First-principles data

- Mg2Sn2As3 in R3m: PBE near-Fermi-level density of states (DOS, window half-width ≈ 0.2 eV) 0.315 states/eV per atom